formula	symmetry	theory	remark	energy of mixing from LaS and LaSe in the Fm-3m structure [meV/atom]
orthorhombic La3SeS2	No. 71	PW91	doubtful: it includes the strain energy of another functional's geometry	8.410